Calculated properties

Compound; System; Theory; Remark; Shorter reacting Hf-O distance at the transition state [Å]; Longer reacting Hf-O distance at the transition state [Å]; Shorter reacting O-Si distance at the transition state [Å]; Longer reacting O-Si distance at the transition state [Å]
amorphous SiO2 surface with an OH density of 4.1 nm⁻²; "reaction [C2H3O2]* + Hf(OtBu)4 → OtBu* + [C2H3O2]Hf(OtBu)3 (Hf(OtBu)4 = tetrakis(tert-butoxo)hafnium) at a full inhibitor layer of acetic acid (bound by AcOH + OH* → C2H3O2* + H2O; 3.4 per nm²), less one molecule per cell,, 1.45 nm² surface unit cell"; r²SCAN+rVV10; "one patch of a glass that a learned potential made; the slab has a lower form"; 2.20; 2.47; 1.71; 2.66